1. tetragonal IrThSi3 [I4mm, No. 107], neutral hydrogen in an interstitial position, supercell size: 25 atoms, reference: pure elements: r²SCAN formation energy 1.0 eV
2. rhombohedral CoCdC2O6 [R-3, No. 148], neutral cadmium antisite on the cobalt site, calculated in a cell of 40 atoms: LC-ωPBE (remark: doubtful) calculated widest gap near the Fermi level 10.07 eV
3. rhombohedral NiInO3 [R3c, No. 161]: GGA-PBEsol lowest optical phonon at the zone centre (negative if imaginary) 124.5 cm⁻¹
4. triclinic GaAl3Ba6Ge2Si2 [P1, No. 1]: r²SCAN formation energy -0.5 eV per atom